Simulation summary

NaEuGeO4 (space group Pnma) was studied in DFT (r2SCAN), where its energy above the convex hull equals 0.0 meV atom⁻¹, its atomisation energy per atom equals 5.05 eV/atom and its crystallographic density Dx equals 5.16 g/cm^3.
fibrous red phosphorus (P) was studied in r²SCAN+rVV10, where its energy above the convex hull equals 0.0 meV atom⁻¹, its atomisation energy per atom equals 3.55 eV/atom and its crystallographic density Dx equals 2.32 g/cm^3. Experiment gives P (P4 (white), I-43m) a cohesive energy of 314.64 kJ/mol (atomisation enthalpy). Experiment gives P (P4 molecular solid) a density of 1.82 g/cm³ (298 K).